Within GGA-PBE, a zinc substitutional on aluminum (site 2 of 3) in Al6 Re1 in Cmcm (1 of 24 replaced) is found to have a density of states within about 0.4 eV of the Fermi level of 0.260 states/eV per atom. Within r²SCAN, Ge3 Ti5 in P6$_3$/mcm is found to have a density of states within about 0.4 eV of the Fermi level of 0.647 states/eV per atom. Within r²SCAN, a sheet of Ti2Te2P is found to have a density of states within about 0.4 eV of the Fermi level of 0.386 states/eV per atom. A neutral S-on-Se antisite (site 2 of 4) in Pt3TeSSe4 in Cm (27-atom cell) was studied in GFN1-xTB (tight binding), where its density of states within about 0.4 eV of the Fermi level equals 0.188 states/eV per atom. A neutral rhenium self-interstitial in Mo1 Re1 S2 Te2 in Imm2 (24-atom simulation cell) was studied in GGA-PBE, where its density of states within about 0.4 eV of the Fermi level equals 0.381 states/eV per atom. Within GGA-PBEsol, a zirconium substitutional on titanium in Si2 Ta1 Ti1 in Immm (1 of 8 replaced) is found to have a density of states within about 0.4 eV of the Fermi level of 0.498 states/eV per atom. Within GGA-PBE, Fe3 Mn1 Ni4 in I4/mmm is found to have a density of states within about 0.4 eV of the Fermi level of 0.973 states/eV per atom, a spin polarisation near the Fermi level of -26.37 % and a largest spin moment on one atom of 3.008 μB. Cu substituting for Mn in MnZnS2 in P4/mmm (1 in 8) was studied in LDA, where its density of states within about 0.4 eV of the Fermi level equals 0.383 states/eV per atom, its spin polarisation near the Fermi level equals -26.78 %, its net spin moment of the cell equals 27.94 μB and its largest spin moment on one atom equals 3.508 μB. Within GGA-PBE, the neutral gold vacancy in Au1 Ga1 O2 in P6$_3$/mmc (32-atom simulation cell) (remark: doubtful) is found to have a density of states within about 0.4 eV of the Fermi level of 0.143 states/eV per atom. Within r²SCAN, a niobium substitutional on hafnium (site 3 of 3) in Al2 C3 Hf5 in R-3m (20% Nb-doped) is found to have a density of states within about 0.4 eV of the Fermi level of 0.287 states/eV per atom. Within GGA-PBEsol, a neutral oxygen interstitial in rock-salt cerium monoarsenide (32-atom simulation cell) is found to have a density of states within about 0.4 eV of the Fermi level of 3.861 states/eV per atom, a spin polarisation near the Fermi level of 48.85 % and a largest spin moment on one atom of 0.477 μB. Within GGA-PBEsol, an aluminum substitutional on iridium in sodium iridate in C2/m (25% Al-doped) (remark: doubtful) is found to have a density of states within about 0.4 eV of the Fermi level of 0.443 states/eV per atom, a spin polarisation near the Fermi level of -29.60 % and a net spin moment of the cell of 3.118 μB.